First-principles data

Tl$_{2}$MnGeTe$_{4}$ (I$\bar{4}$2m, tetragonal) was studied in DFT-PBE, where its energy of formation equals -0.2 eV per atom.
lithium rhenium nitride (LiReN$_{2}$) (P6$_{3}$/mmc, hexagonal) was studied in DFT-r2SCAN, where its net moment equals 0.0 μB per atom.
Within DFT-r2SCAN, benitoite-type KCaP$_{3}$O$_{9}$ is found to have a computed least direct gap of 6.02 eV.
Within r2SCAN+rVV10, Bi2CuO4 (I422) is found to have a net moment of 0.0 μB per atom.